TM gives Ti2AgAl3 (space group Cmmm) (ε_biax = +1.5% in the (010) plane, all other strains zero) a theoretical bandgap of 0.00 eV.
PET-OMat-S (machine-learned potential) gives MgTe (space group P42/mnm) (at 2 GPa) (remark: without LO-TO splitting) a maximum zone-center phonon frequency (no LO-TO splitting) of 284 cm-1.